| Crystal | Space group | Case | Method | Remark | Result |
|---|---|---|---|---|---|
| amorphous Al2O3 with 7.2 F atoms/nm² | - | O atom (bonded to 2 H, and to Al of the surface; donating an H bond to F) of intact adsorbed H2O, adsorbed at a surface density of 0.90 × 10¹⁴ per cm² | r2SCAN on r2SCAN+rVV10 geometries | one small patch, and a learned potential made the glass; the surface is metastable, as it has a lower form; a bond of the surface opens | O Bader charge (ground state) -1.33 e; q_Bader(O) with the core hole (hole charge included) -1.04 e; number of electrons gained by the adsorbate on core-hole formation from Bader analysis, which overestimates the charge transfer 0.13 |
| amorphous SiO2 with 4.1 F atoms/nm² | - | surface O atom (bonded to Si, and to Al of the adsorbate; 0.4 Å below the adsorbate-free surface's top heavy atom) beside reacted AlMe3 (split into C2H6Al (on F and O) and CH3 (on Si)), adsorbed at a surface density of 0.69 × 10¹⁴ per cm² | r2SCAN on r2SCAN+rVV10 geometries | one small patch, and a learned potential made the glass; the surface is metastable, as it has a lower form; other products may be lower | O Bader charge (ground state) -1.62 e; q_Bader(O) with the core hole (hole charge included) -0.88 e |
| monoclinic HfO2 | P21/c | interstitial O next to interstitial O, charge -2 | r2SCAN | - | O Bader charge averaged over 2 atoms located 0.7 Å from the center of the defect -0.69 e; O Bader charge averaged over 2 atoms located 2.3 Å from the center of the defect -1.28 e; Hf Bader charge averaged over 3 atoms located 2.3 Å from the center of the defect 2.64 e; O Bader charge averaged over 2 atoms located 2.5 Å from the center of the defect -1.29 e; Bader charge of one O atom 2.8 Å from the defect center -1.29 e; Bader charge of one Hf atom 2.8 Å from the defect center 2.63 e |
| InGaZnO4 | P2/m | Hf on In's site next to Zn on Ga's site, Ga and Zn ordered in rows, charge 0, on the In site with 6 O at 2.17 to 2.23 Å | r2SCAN | - | Bader charge of one O atom 3.6 Å from the defect center -1.30 e; Bader charge of one O atom 4.0 Å from the defect center -1.33 e; O Bader charge averaged over 2 atoms located 4.2 Å from the center of the defect -1.30 e; Zn Bader charge averaged over 2 atoms located 4.5 Å from the center of the defect 1.34 e; Bader charge of one O atom 5.9 Å from the defect center -1.31 e |